Computed values

[r2SCAN] amorphous Ga-Zn oxide (Ga:Zn = 1:5), Zn atom (bonded to 4 O; 3.74 Å from the defect) at an O vacancy (charge +2; the missing O was bonded to 2 Ga and 1 Zn; nearest metals Zn at 2.3 Å, Ga at 2.9 Å, Ga at 2.9 Å, Zn at 3.0 Å and Zn at 3.2 Å) (remark: such values missed their lab check; a learned potential made the glass; includes a lasting rearrangement of the glass): C_Q (e²qQ/h) of ⁶⁷Zn = 30.0 MHz, η (EFG) = 0.41